{"compound": "monoclinic Cd2HgTl2Te4", "space_group": "C2/c", "method": "r2SCAN+rVV10", "ΔEf [eV/atom]": -0.36}